DFT results

H2* dissociation to 2 H* on Mo(321) pre-covered with 10.8 O atoms/nm², in-plane cell area 1.11 nm²
functional: harmonic transition-state theory on RPBE//rev-vdW-DF2
remark: may be too fast, as any rise to the separated fragments isn't counted
log10 of the reverse rate constant in s⁻¹ at 300 °C, per site at unit coverages: 3.0